First-principles data

a-Si3N4 (NH2 areal density = 4.3 nm⁻², NH areal density = 4.3 nm⁻²), etch step (*N)2(*NH)SiF + HF(g) + NH3(g) → (*N)(*NH)SiF2 + *NH + NH3(g) (HF breaking the Si-N back bond (to *N), with NH3 as the proton's relay), Si site, starting coordination 1 F (1.61 Å) + 3 N (1.70, 1.78, 1.82 Å), rupture of the 1.78 Å bond, lateral cell area 1.16 nm²; RPBE//r2SCAN+rVV10 (remark: r2SCAN+rVV10 missed its lab check on barriers; a higher saddle may lie on the way; its edge-sharing tetrahedra may be unusually reactive; one patch of a glass that a learned potential made; one site of one small amorphous model; other bonds change too; the saddle covers only part of the step; the surface is metastable, as it has a lower form); Ea from an intermediate 2.53 eV; transition-state energy minus the sum of the isolated reactant energies 0.68 eV; backward barrier from a reaction intermediate 1.90 eV
(100)-oriented HfF4 surface, ligand transfer F* + CCl4 → Cl* + CFCl3, which hands Cl to a top Hf atom (originally bonded to 6 F), 1.52 nm² slab cell; rev-vdW-DF2//r2SCAN+rVV10 (remark: r2SCAN+rVV10 missed its lab check on barriers); intrinsic barrier from the adsorbed state 0.44 eV; relative energy of the transition state, with the separated reactants as zero 0.14 eV; barrier for the reverse step, starting from an intermediate 0.21 eV
otherwise clean Ge(001)-2×1, reaction AsH2* → AsH* + H* (decomposition of an adsorbed fragment; the group's H moves to a surface Ge atom that is bonded to its site, and its As atom bonds to a surface Ge atom that is bonded to its site) at neighbouring atoms of two dimers in one row (Ge-AsH2 and Ge-H), 2.56 nm² cell; HSE06-D3(BJ)//r2SCAN+rVV10 (remark: r2SCAN+rVV10 missed its lab check on barriers); reaction barrier 0.63 eV; reverse activation energy 0.82 eV
hydroxylated (101) face of α-cristobalite (SiO2) bearing 4.9 Q³ silanols per nm², etch step (*O)3Si(CF3) + HCl(g) → (*O)3SiCl + CHF3(g) (HCl replacing CF3), A_cell = 1.63 nm²; RPBE//r2SCAN+rVV10 (remark: r2SCAN+rVV10 missed its lab check on barriers); ΔE‡ relative to the adsorbed reactants 2.81 eV
amorphous HfO2 with 6.7 × 10¹⁴ OH groups/cm², reaction O-H* + Si2Cl6 → O-Si(SiCl3)Cl2* + HCl (first ligand exchange; SiCl3 = trichlorosilyl), A_cell = 1.19 nm²; HSE06-D3(BJ)//r2SCAN+rVV10 (remark: r2SCAN+rVV10 missed its lab check on barriers; a lower path may exist; one patch of a glass that a learned potential made; other bonds change too; the saddle covers only part of the step); barrier height ΔE‡ referenced to the adsorbed reactant state 0.68 eV; energy of the activated complex with the isolated reactants taken as zero -1.26 eV; reverse reaction barrier, measured from an intermediate 0.15 eV; overall ΔE‡ including the desorption step (greatest rise from any state to any that follows it) 0.77 eV
hydroxylated β-Ga2O3(010) surface (5.8 terminal OH nm⁻², 5.8 bridging OH nm⁻²), reaction O-H* + ZrCp(NMe2)3 → O-Zr(C5H5)(NMe2)2* + HNMe2 (first ligand exchange), in-plane supercell area 1.37 nm²; rev-vdW-DF2//r2SCAN+rVV10 (remark: r2SCAN+rVV10 missed its lab check on barriers; a barrierless path may exist; a lower path may exist); forward reaction barrier from the adsorbed state 0.26 eV; ΔE‡ measured from the infinitely separated reactants -0.83 eV; Ea,rev (from adsorbed products) 0.63 eV
bare Cu(110), reaction WCl5 → WCl4* + Cl* (dissociative adsorption), 1.08 nm² cell; rev-vdW-DF2//r2SCAN+rVV10 (remark: r2SCAN+rVV10 missed its lab check on barriers); forward reaction barrier from the adsorbed state 0.16 eV; ΔE‡ measured from the infinitely separated reactants -2.92 eV; reverse activation energy 0.03 eV
clean AlN(000-1)-(2×2) with Al adatoms, reaction PH3(g) → PH2* + H* (dissociative adsorption; PH2 goes to the Al adatom and H to the N rest atom) at an adatom and the nearest rest atom (bare Al and bare N), in-plane supercell area 1.00 nm²; r2SCAN+rVV10 (remark: this method missed its lab check on barriers; no saddle was found; the barrier from the intact adsorbed state is unknown); Ea (relative to the path's starting point) 0.00 eV